Computed values

compound  system  theory  remark  electronic reaction energy [eV]  reaction free energy with each gas at 1 bar (200 °C) [eV]  reaction free energy with each gas at 1 bar (300 °C) [eV]  reaction free energy with each gas at 1 bar (400 °C) [eV]
reaction Ru(C6H6)(chd)(g) + 5/2 (CH3)3CNH2(g) → Ru(s) + 39/4 C2H4(g) + 5/2 HCN(g)  chd: 1,3-cyclohexadiene  rev-vdW-DF2  this method missed its lab check, putting depositions too far uphill  10.72  2.74  1.26  -0.19
reaction MoO2Br2(g) + 1/2 chd(g) → Mo(s) + 1/3 C6H6(g) + CO2(g) + 2 HBr(g)  chd: 1,3-cyclohexadiene  rev-vdW-DF2  this method missed its lab check, putting depositions too far uphill  1.46  0.19  -0.04  -0.26